Computed values

hybrid DFT (HSE06) run on HfPt2O6 (10-11) surface (#162), 12.5 Å film finished: valence band maximum below the vacuum level = 7.1 eV